First-principles data

Task: estimate the DFT (LDA) result for zinc silicon nitride (ZnSiN2) (R3m) (-2.4% biaxial strain in the (0001) plane).
Answer: computed smallest direct gap 1.218 eV

Q: What does r2SCAN+D3(BJ) give for SiBr4 (P21/c) (+1% biaxial strain in the (100) plane)?
A: The computed smallest direct gap is 4.741 eV.

Task: estimate the DFT-r2SCAN result for CuPt-ordered AsIn2P (+3% biaxial strain in the (10-10) plane) (remark: doubtful: the gap is so narrow that the bands may be crossed or inverted).
Answer: computed smallest direct gap 0.105 eV

Task: estimate the GFN1-xTB (tight binding) result for C2Ge2Si3Sn (Cm) (+1% biaxial strain in the (001) plane) (remark: doubtful: the gap is so narrow that the bands may be crossed or inverted).
Answer: computed smallest direct gap 0.113 eV